{"formula": "gas-phase conversion of Zr(N(CH3)2)4 to Zr(N(CH3)2)3(SiH3) by Si2H6 with elimination of SiH3N(CH3)2", "xc": "ωB97X-D3(BJ)", "ΔS of reaction at 1 bar and 298 K [J/(mol K)]": 9.6, "reaction zero-point energy change ΔE_ZPE [kJ/mol]": 6.4}
{"formula": "gas-phase abstraction Si(CH3)3(N(CH3)2) + Cl → Si(CH3)3(N(CH2)(CH3)) + HCl", "xc": "ωB97X-D3(BJ)", "ΔS of reaction at 1 bar and 298 K [J/(mol K)]": 31.9, "reaction zero-point energy change ΔE_ZPE [kJ/mol]": -18.1}
{"formula": "protonolysis reaction TiCl4 + CH3C(O)OH → Ti(CH3C(O)O)Cl3 + HCl in the gas phase", "xc": "ωB97X-D3(BJ)", "ΔS of reaction at 1 bar and 298 K [J/(mol K)]": -11.6, "reaction zero-point energy change ΔE_ZPE [kJ/mol]": -12.9}
{"formula": "abstraction reaction SiH2Cl2 + Br → SiHCl2 + HBr in the gas phase", "xc": "ωB97X-D3(BJ)", "ΔS of reaction at 1 bar and 298 K [J/(mol K)]": 33.3, "reaction zero-point energy change ΔE_ZPE [kJ/mol]": -8.9}
{"formula": "gas-phase ligand-exchange reaction RhF6 + SiH3N(CH3)2 → Rh(N(CH3)2)F5 + SiH3F", "xc": "ωB97X-D3(BJ)", "remark": "spin-contaminated", "ΔS of reaction at 1 bar and 298 K [J/(mol K)]": 0.0, "reaction zero-point energy change ΔE_ZPE [kJ/mol]": -5.2}
{"formula": "the gas-phase protolysis InCl2I + HI → InClI2 + HCl", "xc": "ωB97X-D3(BJ)", "ΔS of reaction at 1 bar and 298 K [J/(mol K)]": -4.2, "reaction zero-point energy change ΔE_ZPE [kJ/mol]": 2.3}
{"formula": "addition reaction MoOCl4 + HCOOH → Mo(HCOO)(OH)Cl4 in the gas phase", "xc": "ωB97X-D3(BJ)", "remark": "a species has a lower, rearranged form", "ΔS of reaction at 1 bar and 298 K [J/(mol K)]": -150.1, "reaction zero-point energy change ΔE_ZPE [kJ/mol]": -0.3}
{"formula": "the gas-phase reaction TiCpH3 → TiCpH2 + H", "xc": "PBE0-D3(BJ)", "remark": "not checked against measurements", "reaction entropy ΔS_r (298 K, 1 bar) [J/(mol K)]": 117}